According to MEAM (force field), MnFe2Ni9 [Cmmm, No. 65] has a wavenumber of the lowest-lying optical phonon at the Brillouin zone centre (negative if imaginary) of 115.0 cm⁻¹.

At the PBE level, PdAg2Sn [Fm-3m, No. 225] shows a wavenumber of the lowest-lying optical phonon at the Brillouin zone centre (negative if imaginary) of 91.73 cm⁻¹.

Measurements on SiC (6H, P63mc) find a refractive index of 2.72. Measurements on SiC (phase not stated) find a size of the birefringence of 0.043 (visible). Measurements on SiC (α) find an electronic permittivity of 6.7 (from n squared). At the PBEsol level, SiC (silicon carbide) [P3m1, No. 156] shows a wavenumber of the lowest-lying optical phonon at the Brillouin zone centre (negative if imaginary) of 163.1 cm⁻¹, a one-third of the trace of the high-frequency dielectric tensor of 7.131, a mean long-wavelength refractive index of 2.670 and a refractive index difference ne − no of 0.042.

According to PBEsol, MgGa2GeN4 [I-4, No. 82] (ε_biax = -1.5% in the (110) plane) has a wavenumber of the lowest-lying optical phonon at the Brillouin zone centre (negative if imaginary) of 199.7 cm⁻¹ and a one-third of the trace of the high-frequency dielectric tensor of 5.564.

According to PET-MAD-S 1.6 (machine-learned potential), Al4HfZrC5 [R3m, No. 160] has a wavenumber of the lowest-lying optical phonon at the Brillouin zone centre (negative if imaginary) of 101.7 cm⁻¹.

According to r2SCAN, HfTe2 [Fd-3m] has a wavenumber of the lowest-lying optical phonon at the Brillouin zone centre (negative if imaginary) of 49.47 cm⁻¹.

At the SevenNet-0 (machine-learned potential) level, AgCu2Al [F-43m, No. 216] shows a wavenumber of the lowest-lying optical phonon at the Brillouin zone centre (negative if imaginary) of 117.5 cm⁻¹.

According to LDA, BeCd2HgTe4 [Pmm2, No. 25] (remark: doubtful) has a wavenumber of the lowest-lying optical phonon at the Brillouin zone centre (negative if imaginary) of 22.77 cm⁻¹.

According to PBE, TiO2 (titanium dioxide) [P6222, No. 180] (remark: doubtful) has a wavenumber of the lowest-lying optical phonon at the Brillouin zone centre (negative if imaginary) of 11.26 cm⁻¹.

At the PET-OMat-S+D3(BJ) (machine-learned potential) level, wurtzite gallium arsenide [P63mc, No. 186] (ε_biax = +1.2% in the (0001) plane) shows a wavenumber of the lowest-lying optical phonon at the Brillouin zone centre (negative if imaginary) of 49.94 cm⁻¹.

At the PBE+D3(BJ) level, InS (indium monosulfide) [C2/m, No. 12] (lattice fixed to that of InSe) shows a wavenumber of the lowest-lying optical phonon at the Brillouin zone centre (negative if imaginary) of 64.68 cm⁻¹.

According to PET-MAD-S 1.6 (machine-learned potential), Cu2TiWO6 [R-3, No. 148] has a wavenumber of the lowest-lying optical phonon at the Brillouin zone centre (negative if imaginary) of -99.71 cm⁻¹.